NbVO5 (C2), neutral V-on-Nb antisite, 28-atom cell by r2SCAN meta-GGA → theoretical largest eigenvalue gap in the neighborhood of the Fermi level 1.804 eV, theoretical energy of the lowest unoccupied state relative to the highest occupied state 1.804 eV
Ag₂BaSSe₃V (P1, triclinic) by DFT (PBEsol) → density 5.717 g/cm3, mean NN distance 2.459 Å, unit-cell parameter a 6.303 Å, b 6.370 Å, lattice constant c 6.373 Å, average bond length from S to its 3 closest atoms 2.528 Å